Computed values

Formula  Space group  Theory  Bulk modulus [GPa]
Fe2GaP  P2_1  MACE-MPA-0 (machine-learned potential)  144